When Bi substituting for Te in Hf3S3Se2Te in P3m1 (1 in 4) is calculated with rMS-RPBEl, the electronic density of states near the Fermi level (within about 0.4 eV) is 0.205 states/eV per atom. We ran PBEsol on the scandium cobalt germanide ScCo6Ge6 in P6/mmm and found that its electronic density of states near the Fermi level (within about 0.4 eV) is 0.689 states/eV per atom. We ran PBEsol on S incorporated on the N sublattice (S_N) (next to 2 Hf, 2 Nb and 2 Ti) in hafnium titanium niobium nitride HfTi2NbN4 in Cmmm (substitution level 1/16) and found that its electronic density of states near the Fermi level (within about 0.4 eV) is 0.388 states/eV per atom. We ran r2SCAN+D3(BJ)-ATM on the neutral Pd vacancy (V_Pd) in TaPd2Cu intermetallic in I4/mmm (32-atom supercell) and found that its electronic density of states near the Fermi level (within about 0.4 eV) is 0.514 states/eV per atom. When S substituting for P (next to 1 P and 3 Pd) in Pd3AuP8 in R-3 (12.5% S) is calculated with rev-vdW-DF2, the electronic density of states near the Fermi level (within about 0.4 eV) is 0.408 states/eV per atom. When the titanium selenide Ti2Se3 in P-31c is calculated with GFN1-xTB (tight binding) (remark: doubtful: it relaxed to a cell whose proportions differ from the given one's by over 8%), the electronic density of states near the Fermi level (within about 0.4 eV) is 2.765 states/eV per atom. When Zr6TiBi2 intermetallic in P31m is calculated with LDA, the electronic density of states near the Fermi level (within about 0.4 eV) is 0.869 states/eV per atom. When neutral Pt on the Pd site (Pt_Pd) (site 2 of 2) in Ba8Pt2Pd3 intermetallic in C2/m (26-atom supercell) is calculated with HSE06, the electronic density of states near the Fermi level (within about 0.4 eV) is 0.453 states/eV per atom. We ran BEEF-vdW on Ca3Sb2P in P6_3 and found that its electronic density of states near the Fermi level (within about 0.4 eV) is 0.136 states/eV per atom, its maximum phonon frequency at Γ (simulation cell) is 249.9 cm-1 and its excess enthalpy over a mechanical mixture of P-62m CaP and P-62m CaSb is 59.21 meV/atom. We ran rMS-RPBEl on S incorporated on the C sublattice (S_C) in vanadium carbide V3C in Cmcm (substitution level 1/6) and found that its electronic density of states near the Fermi level (within about 0.4 eV) is 0.515 states/eV per atom. When Co substituting for Pd in YScPd in Pnma (1 in 8) is calculated with r2SCAN, the electronic density of states near the Fermi level (within about 0.4 eV) is 1.030 states/eV per atom. We ran r2SCAN on the neutral Os vacancy (V_Os) in scandium osmium germanide ScOsGe in P-62m (27-atom supercell) and found that its electronic density of states near the Fermi level (within about 0.4 eV) is 0.338 states/eV per atom.